{"compound": "DyFe3Co2", "space_group": "P6/mmm", "system": "compare: mixture", "method": "RPBE", "remark": "4f moments left out", "largest moment on an atom in RPBE [μB]": 2.58}